When tetragonal Hg3TeI4 in I-4m2 is calculated with r²SCAN+rVV10, the volume is 39.4 Å³ per atom.
When trigonal SrAlSiH in P3m1 is calculated with r2SCAN, the shear modulus is 44 GPa and the Young's modulus is 105 GPa.
We ran HSE06 on orthorhombic AlSiCN in Pmn21 and found that its magnetic moment is 0.00 μB per atom.
We ran r2SCAN on rhombohedral Ag16Ta15ReO48 in R-3 and found that its bulk modulus is 193 GPa.
We ran r2SCAN on orthorhombic ordered Sr5.75Ca0.25HfO8 in Cmmm and found that its density is 5.27 g/cm³, its energy above competing phases is 29 meV/atom and its cohesive energy is 5.84 eV/atom.
We ran PBE0 on Sr3Fe3TaSi2O14 in P321 (remark: the magnetic order is undecided) and found that its magnetic moment is 0.22 μB per atom.
We ran r²SCAN+rVV10 on orthorhombic ordered CdSe0.25S0.75 in Pmn21 and found that its hole mass in the heaviest direction is 1.49 mₑ, its holes' distance to the next band at their edge is 0.01 eV, its holes' least distance to the next band, among the states near their edge is 0.00 eV and its distance from the holes' edge to the other spin's is 0.00 eV.
When tetragonal TiMo4 in I4/m is calculated with r2SCAN, the shear modulus is 93 GPa and the Young's modulus is 247 GPa.
We ran r2SCAN on MgCo6P4 in P-6m2 and found that its elongation of the equilibrium shape is 1, its flatness of the equilibrium shape is 1.139, its mean surface energy of the equilibrium shape is 1.73 J/m², its formation energy of a 5 nm particle is -0.384 eV per atom and its sphericity of the equilibrium shape is 0.94.
When tetragonal La16FePd31B32C16 in I-42m is calculated with PBEsol, the formation energy is -0.55 eV per atom.
We ran r²SCAN+rVV10 on Pb27RhTi2O33 in P1 (remark: the magnetic order is undecided) and found that its largest atomic moment is 0.42 μB, its magnetisation is 0.01 T and its lead of parallel spins over the best other order is 0.0 meV per magnetic atom.
We ran r²SCAN0 on triclinic Ca16Zr15GeO48 in P-1 and found that its volume is 12.6 Å³ per atom.
We ran PBEsol on cubic Ta4Mo3Ir in Im-3m and found that its bulk modulus is 263 GPa.
When SrSmAlO4 in I4mm is calculated with r²SCAN+rVV10, the density-of-states mass of the electrons is 0.55 mₑ, the density-of-states mass of the holes is 3.38 mₑ, the electrons' least distance to the next band, among the states near their edge is 1.66 eV, the electron mass in the lightest direction is 0.49 mₑ, the electron mass in the heaviest direction is 0.71 mₑ and the distance from the electrons' edge to the other spin's is 0.00 eV.
When the (201) cubic TaNb6Au surface in Pm-3 is calculated with r2SCAN, the surface energy is 2.39 J/m².
We ran r2SCAN on tetragonal TiPd2Cu in I4/mmm and found that its formation energy is -0.53 eV per atom.
When the (331) surface of PtSi2 in Fm-3m is calculated with r2SCAN, the surface energy is 0.95 J/m².
We ran r2SCAN on tetragonal Rh2FeSn in I4/mmm and found that its formation energy is -0.38 eV per atom.
We ran r2SCAN on the (001) tetragonal CaAgBi2 surface in P4/nmm and found that its adsorption energy of O by r2SCAN is -0.025 eV, its adsorption energy of OOH by r2SCAN is 2.55 eV and its adsorption energy of O less that of OOH by r2SCAN is -2.58 eV.
When orthorhombic HfTiIr in Imma is calculated with r2SCAN, the shear modulus is 88 GPa and the Young's modulus is 229 GPa.
When monoclinic Sr2ZnAsN in P21/m is calculated with r²SCAN+rVV10, the magnetic moment is 0.00 μB per atom.
We ran r2SCAN on BaB2Se6 in Cmce and found that its electronic permittivity by r2SCAN is 5.66.
We ran an optimally tuned hybrid (PBE-based, with a spin-orbit correction) on trigonal ordered AgGa0.5Al0.5O2 in P-3m1 and found that its computed excess of the least direct gap over the band gap, by the optimally tuned hybrid is 1.43 eV.
We ran r²SCAN+rVV10 on monoclinic AuHg8As15 in Cm and found that its shear modulus is 11 GPa and its Young's modulus is 29 GPa.
When monoclinic Ag16Mg7Ga8SnF56 in C2/m is calculated with r2SCAN, the magnetic moment is 0.00 μB per atom.
We ran r²SCAN+rVV10 on the (0001) rhombohedral Ba3ZnO4 surface in R-3c and found that its semilocal electron affinity is 0.56 eV and its semilocal ionisation energy is 3.02 eV.
When LaTa7O19 in P-6c2 is calculated with HSE06, the magnetic moment is 0.00 μB per atom.
We ran r²SCAN+U on the (01-12) surface of Na2BaMnV2O8 in P-3 and found that its ionization energy is 5.23 eV.
We ran r2SCAN on triclinic Mg7In8CrF40 in P-1 and found that its bulk modulus is 82 GPa.
We ran PBEsol on the (130) orthorhombic Ta3AlC surface in Cmcm and found that its surface energy is 2.47 J/m².
We ran a search for surface states (r²SCAN) on Ruddlesden-Popper SrHo2Al2O7 (remark: 4f levels left out) and found that its computed reach of filled surface states into the gap is 0.12 eV.
We ran r2SCAN on carbon in an interstitial position (C_{i}) in cubic Cu7Ge in Fm-3m (remark: sensitive to the k-mesh) and found that its binding energy of one added C atom is -3.04 eV.